Formula & System & Method & Remark & Result \\
\hline
Al diffusion along the Σ19 (116)[1-10] symmetric tilt grain boundary in bcc Mo & - & GGA-PBEsol & the same calculation in r2SCAN missed its lab check & segregation energy referenced to the solute's lowest-energy site in bulk Mo (negative values favor segregation) -0.59 eV \\
isolated Cr adatom on Al(100) & - & transition-state theory on r2SCAN+rVV10 & this method missed its lab check on barriers; the prefactor is assumed, and may be tenfold off & exchange frequency per pathway with a surface atom at 25 °C 200000 s⁻¹; exchange frequency per pathway with a surface atom at 100 °C 6e+06 s⁻¹; exchange frequency per pathway with a surface atom at 250 °C 2.9e+08 s⁻¹; exchange frequency per pathway with a surface atom at 400 °C 2.5e+09 s⁻¹ \\
fluorinated monoclinic HfO2(-111), with 18.3 F per nm² & one impact of a neutral 75 eV Ar atom, incident along the normal, aimed at a point 0.1 Å from the middle of the widest gap between the top atoms, on a line that passes 1.73 Å from F 1.0 Å above the top and 1.85 Å from F 0.3 Å above the top, slab at 0 K, at the moment of the greatest force on the projectile & r2SCAN+rVV10 on r2SCAN geometries & not checked against measurements; one trajectory, not a mean & E$_{pot}$ − E$_{pot}$(slab at rest, projectile at ∞) 54.22 eV \\
a-In–Ga–Zn–O with cation ratio In:Ga:Zn = 1:1:2 & In atom (neighbours O at 2.08, 2.11, 2.17, 2.18, 2.26 and 2.28 Å; nearest metal In at 3.09 Å; 2.71 Å from the defect) at interstitial H (charge +1; as a hydroxyl; nearest metals In at 2.7 Å, In at 2.8 Å, Zn at 2.9 Å, Zn at 2.9 Å and Ga at 3.1 Å) & HSE06 on r2SCAN geometries & such values missed their lab check, which had only other elements; a learned potential made the glass & ¹¹⁵In quadrupolar coupling constant C_Q -107 MHz; quadrupolar asymmetry parameter η$_Q$ 0.53 \\
AlCl on the Al/Cu-terminated (101) facet of the θ phase of CuAl$_2$ & - & rev-vdW-DF2 & - & ΔZPE of adsorption 0.04 eV; sum of net atomic Bader charges over the adsorbate 0.19 e; ΔΦ$_{ads}$ at an area of 1.41 nm² per adsorbate 0.40 eV; highest harmonic vibrational frequency of the adsorbate 482 cm^-1 \\
thermal ALD of Ni on Ni(111) from Ni(tmeda)Cl2, then O3, then H2 & doses: 10 Pa for 2 s then 100 Pa for 10 s then 100 Pa for 10 s, with 5 s purges, tmeda: tetramethylethylenediamine & a mean-field microkinetic model on r2SCAN+rVV10//rev-vdW-DF2 (worse than guessing on published processes) & this model missed its lab check; the model has no sink for the precursor's carbon, so any that stays limits growth; the precursor may be bound too weakly, as this method favours another spin; self-limited growth & net Ni loading per cycle at T = 200 °C 2.2 atoms/nm²; net Ni loading per cycle at T = 300 °C 3.0 atoms/nm²; net Ni loading per cycle at T = 400 °C 3.0 atoms/nm² \\
hydroxylated β-Ga$_2$O$_3$(010) (5.8 terminal OH/nm², 5.8 bridging OH/nm²) & O atom (in CH3O3S; bonded to S, and to Ga of the surface) of the adsorbed product of the step OH* + MeSO3H → O3SMe* + H2O, coverage 0.73 per nm² & r2SCAN+rVV10 & the product may have lower forms & d_O-S 1.51 Å; interatomic distance of the O-Ga bond (adsorbate to substrate) 1.93 Å; height along the surface normal, measured from the adsorbate-free slab's topmost heavy atom -0.2 Å \\
Ga at the coincidence interface of Mo(110) with Ti-terminated TiN(111) & most stable site, one solute atom per 0.98 nm², matched at 14:13 surface cells, rotated by 0.8°, TiN strained by 0.2% and -2.7% & r²SCAN & an idealized interface, with no sites tried inside the TiN & distance from the Ga solute to the nearest Mo atom 2.71 Å; distance from the Ga solute to the nearest Ti atom 2.71 Å; distance from the Ga solute to the nearest N atom 3.52 Å; Bader charge of the Ga solute -0.54 e; Ga solute Voronoi volume 16.3 Å3 \\